Calculated properties

When Fe3C in P6322 is calculated with phonons alone in PBEsol, with the spins held in order, at 300 K, the phonon-limited electron mean free path at 300 K is 5.2 nm and the phonon-limited electrical resistivity at 300 K is 25.05 uOhm cm. When Fe3C (cementite, Pnma) is measured, the resistivity is 140 μΩ cm (293 K).